Simulation summary

Crystal & Space group & System & experimental value & Theory & Optical absorption threshold at 10 per micron [eV] & Reflectivity at 589 nm [%] & Refractive index at a wavelength of 589 nm & Extinction coefficient k at 589 nm & Refractive index at a wavelength of 193 nm & Extinction coefficient k at 193 nm \\
\hline
PbSe & I4/mmm, tetragonal & - & PbSe (Fm-3m): refractive index 4.69 (extrapolated to infinite wavelength) & HSE12 & 2.108 & 41.27 & 4.543 & 0.462 & 0.821 & 1.609 \\
In2AlPAs2 & Pm, monoclinic & fixed In2GaPAs2 cell & - & GGA-PBEsol & 1.908 & 40.53 & 4.312 & 0.887 & 1.017 & 2.434 \\